DFT results

| Crystal | Symmetry | Functional | Calculated band gap [eV] |
|---|---|---|---|
| Hf3SnO8 | I-42m, no. 121 | GW (G0W0@r2SCAN) | 5.7 |